- Pt5CdAs (P4/mmm): r2SCAN meta-GGA (remark: metallic, and in good metals electrons carry most of the heat) Pugh's ratio B/G 3.20, compressional wave velocity 4.15 km/s, shear-wave speed cs 1.95 km/s, average speed of sound 2.19 km/s, TD 257 K, amorphous limit of the lattice thermal conductivity 0.69 W/mK
- Sc3MnPt4 (P4/mmm): r2SCAN meta-GGA (remark: metallic, and in good metals electrons carry most of the heat) Pugh's ratio B/G 3.82, compressional wave velocity 4.19 km/s, shear-wave speed cs 1.85 km/s, average speed of sound 2.09 km/s, TD 241 K, amorphous limit of the lattice thermal conductivity 0.66 W/mK
- La2HfN2Te2 (I4/mmm, No. 139): r2SCAN meta-GGA Pugh's ratio B/G 1.27, compressional wave velocity 4.01 km/s, shear-wave speed cs 2.49 km/s, average speed of sound 2.74 km/s, TD 287 K, amorphous limit of the lattice thermal conductivity 0.62 W/mK
- HfSb (Cmcm): r2SCAN meta-GGA (remark: metallic, and in good metals electrons carry most of the heat) Pugh's ratio B/G 1.65, compressional wave velocity 4.17 km/s, shear-wave speed cs 2.42 km/s, average speed of sound 2.68 km/s, TD 281 K, amorphous limit of the lattice thermal conductivity 0.62 W/mK
- HfIr3Al2 (P4/mmm): r2SCAN meta-GGA (remark: metallic, and in good metals electrons carry most of the heat) Pugh's ratio B/G 1.99, compressional wave velocity 5.15 km/s, shear-wave speed cs 2.82 km/s, average speed of sound 3.15 km/s, TD 383 K, amorphous limit of the lattice thermal conductivity 1.0 W/mK
- beta-Li3Sb: r2SCAN meta-GGA Pugh's ratio B/G 1.20, compressional wave velocity 4.58 km/s, shear-wave speed cs 2.88 km/s, average speed of sound 3.17 km/s, TD 363 K, amorphous limit of the lattice thermal conductivity 0.85 W/mK
- C18H8N2 (P2_1/c, No. 14): r²SCAN+rVV10 Pugh's ratio B/G 2.00, compressional wave velocity 3.74 km/s, shear-wave speed cs 2.05 km/s, average speed of sound 2.28 km/s, TD 305 K, amorphous limit of the lattice thermal conductivity 0.88 W/mK
- YCu2GaAl (P4/nmm): r2SCAN meta-GGA (remark: metallic, and in good metals electrons carry most of the heat) Pugh's ratio B/G 2.38, compressional wave velocity 5.16 km/s, shear-wave speed cs 2.68 km/s, average speed of sound 3.00 km/s, TD 347 K, amorphous limit of the lattice thermal conductivity 0.89 W/mK
- Ba5SbP2 (I4/mcm): r²SCAN+rVV10 Pugh's ratio B/G 1.54, compressional wave velocity 3.41 km/s, shear-wave speed cs 2.01 km/s, average speed of sound 2.23 km/s, TD 198 K, amorphous limit of the lattice thermal conductivity 0.37 W/mK
- Mn2Pt5Ga (Pbam, No. 55): r2SCAN meta-GGA (remark: metallic, and in good metals electrons carry most of the heat) Pugh's ratio B/G 2.78, compressional wave velocity 4.34 km/s, shear-wave speed cs 2.14 km/s, average speed of sound 2.40 km/s, TD 291 K, amorphous limit of the lattice thermal conductivity 0.79 W/mK
- Sc4Rh5In (P4/mmm, No. 123): r2SCAN meta-GGA (remark: metallic, and in good metals electrons carry most of the heat) Pugh's ratio B/G 2.26, compressional wave velocity 5.50 km/s, shear-wave speed cs 2.90 km/s, average speed of sound 3.25 km/s, TD 380 K, amorphous limit of the lattice thermal conductivity 0.97 W/mK
- LaCuZr2N4 (Cmcm, No. 63): r2SCAN meta-GGA Pugh's ratio B/G 1.71, compressional wave velocity 7.04 km/s, shear-wave speed cs 4.04 km/s, average speed of sound 4.48 km/s, TD 569 K, amorphous limit of the lattice thermal conductivity 1.5 W/mK
- Ba3SrCa (Cmcm): r2SCAN meta-GGA (remark: metallic, and in good metals electrons carry most of the heat) Pugh's ratio B/G 1.89, compressional wave velocity 2.32 km/s, shear-wave speed cs 1.29 km/s, average speed of sound 1.44 km/s, TD 110 K, amorphous limit of the lattice thermal conductivity 0.18 W/mK
- RbIrCdH6 (P312): r2SCAN meta-GGA Pugh's ratio B/G 3.54, compressional wave velocity 3.02 km/s, shear-wave speed cs 1.37 km/s, average speed of sound 1.54 km/s, TD 190 K, amorphous limit of the lattice thermal conductivity 0.55 W/mK
- ScIn2VO6 (R3, No. 146): r²SCAN+U Pugh's ratio B/G 3.43, compressional wave velocity 6.63 km/s, shear-wave speed cs 3.04 km/s, average speed of sound 3.43 km/s, TD 448 K, amorphous limit of the lattice thermal conductivity 1.4 W/mK
- Ta3Ir5 (Cmmm): r2SCAN meta-GGA (remark: metallic, and in good metals electrons carry most of the heat) Pugh's ratio B/G 2.05, compressional wave velocity 5.03 km/s, shear-wave speed cs 2.74 km/s, average speed of sound 3.05 km/s, TD 365 K, amorphous limit of the lattice thermal conductivity 0.94 W/mK
- La4Bi2O9 (P1, No. 1): r2SCAN meta-GGA Pugh's ratio B/G 2.39, compressional wave velocity 3.79 km/s, shear-wave speed cs 1.96 km/s, average speed of sound 2.20 km/s, TD 242 K, amorphous limit of the lattice thermal conductivity 0.58 W/mK
- TaN (I41md): r2SCAN meta-GGA Pugh's ratio B/G 1.33, compressional wave velocity 6.92 km/s, shear-wave speed cs 4.24 km/s, average speed of sound 4.68 km/s, TD 631 K, amorphous limit of the lattice thermal conductivity 1.8 W/mK
- LaBe3P3 (Pnma): r2SCAN meta-GGA (remark: metallic, and in good metals electrons carry most of the heat) Pugh's ratio B/G 1.43, compressional wave velocity 6.76 km/s, shear-wave speed cs 4.07 km/s, average speed of sound 4.50 km/s, TD 527 K, amorphous limit of the lattice thermal conductivity 1.3 W/mK
- LaMgAl11O19 (P6_3mc, No. 186): r2SCAN meta-GGA Pugh's ratio B/G 1.73, compressional wave velocity 9.29 km/s, shear-wave speed cs 5.31 km/s, average speed of sound 5.90 km/s, TD 834 K, amorphous limit of the lattice thermal conductivity 2.5 W/mK
- La2Ag3Zn4Ga (P-4m2): r2SCAN meta-GGA (remark: metallic, and in good metals electrons carry most of the heat) Pugh's ratio B/G 6.70, compressional wave velocity 3.50 km/s, shear-wave speed cs 1.24 km/s, average speed of sound 1.40 km/s, TD 152 K, amorphous limit of the lattice thermal conductivity 0.44 W/mK
- La6CoRh2Pt (R3, No. 146): r2SCAN meta-GGA (remark: metallic, and in good metals electrons carry most of the heat) Pugh's ratio B/G 3.10, compressional wave velocity 2.97 km/s, shear-wave speed cs 1.41 km/s, average speed of sound 1.59 km/s, TD 153 K, amorphous limit of the lattice thermal conductivity 0.34 W/mK
- La3PtAg2In3 (P-62m, No. 189): r2SCAN meta-GGA (remark: metallic, and in good metals electrons carry most of the heat) Pugh's ratio B/G 2.53, compressional wave velocity 3.53 km/s, shear-wave speed cs 1.80 km/s, average speed of sound 2.01 km/s, TD 204 K, amorphous limit of the lattice thermal conductivity 0.46 W/mK
- Sr2Rh4InAs3 (P-4m2, No. 115): r2SCAN meta-GGA (remark: metallic, and in good metals electrons carry most of the heat) Pugh's ratio B/G 2.65, compressional wave velocity 4.68 km/s, shear-wave speed cs 2.34 km/s, average speed of sound 2.63 km/s, TD 292 K, amorphous limit of the lattice thermal conductivity 0.72 W/mK